DFT results

In experiments on Ba2MgSi2O7 (phase not stated), the band gap is 7.44 eV (approximate, host of Eu-doped phosphor, photoluminescence excitation). HSE06 hybrid DFT gives Fe substituting for Si in Ba2MgSi2O7 (C2/c) (1 in 8) a calculated widest gap near the Fermi level of 2.564 eV, a calculated gap between filled and empty levels of 2.564 eV, a net spin moment of the cell of 4 μB and a largest spin moment on one atom of 3.108 μB.